- Ti4Si2CN (space group P-3m1), neutral N vacancy, 32-atom cell, from the pure elements: DFT (r2SCAN) (remark: doubtful) defect formation energy 4.47 eV
- tetragonal silicon dioxide (space group I-42d), Pt at the Si position (Pt_Si), 1-in-16 replacement: hybrid DFT (HSE06) (remark: doubtful: it includes the strain energy of another functional's geometry) substitutional energy 11.23 eV
- ZnCd4S2Te3 (space group Cm): hybrid DFT (HSE06) ρ 5.392 g/cm³, ⟨dNN⟩ 2.600 Å, lattice constant a 23.05 Å, b-axis lattice constant 4.359 Å, lattice parameter c 6.108 Å, conventional unit-cell parameter β 105.1 deg
- hexagonal RbScTe2 (space group P63/mmc): DFT (PBEsol) (remark: without LO-TO splitting) top zone-centre optical mode 243 cm-1
- BaSr2AlO4F (space group I4/mcm), Y substituting for Sr, 1 in 8: PBEsol+SOC total spin moment per cell 0.999 Bohr magnetons, maximum local spin moment 0.456 Bohr magnetons, maximum magnitude of the site-projected orbital moment 0.013 Bohr magnetons
- monoclinic pentamagnesium digallide (space group C2/c), Zn at the Ga position (Zn_Ga), 1-in-8 replacement: AM05 average DOS within approximately ±0.4 eV of the Fermi level 0.339 states/eV per atom
- hexagonal SrPt2Zn3 (space group P6/mmm), La at the Sr position (La_Sr), 1-in-6 replacement: AM05 average DOS within approximately ±0.4 eV of the Fermi level 0.386 states/eV per atom
- MgCu9In2 (space group C2/m), neutral Cu vacancy (site 1 of 3), 36-atom cell, from the pure elements: DFT (r2SCAN) defect formation energy 0.49 eV